Calculated properties

[r2SCAN] α-phase Ga₂O₃ (space group R-3c) with 3.12% of the Ga atoms replaced by Nb (1.3×10²¹ cm⁻³), neutral dopants arranged periodically, fixed undoped r2SCAN cell, without spin-orbit interaction (remark: not checked against measurements; dopant states pin the Fermi level, so the carrier count is an estimate): magnetic moment per dopant = 1.93 μB, magnetic moment on Nb = 1.45 μB, magnetic moment on Nb's neighbors = 0.06 μB
[LAK on r2SCAN geometries] crystalline InGaZnO₄ (R3m) containing 4.9×10²⁰ cm⁻³ of substitutional W on 4% of the Zn positions, Ga–Zn layer-segregated crystal, periodically repeated neutral dopant, fixed undoped r2SCAN cell, 3m-symmetric site, no spin–orbit coupling (remark: not checked against measurements): magnetic moment per dopant = 2.02 μB, magnetic moment on W = 1.54 μB, magnetic moment on W's neighbors = 0.12 μB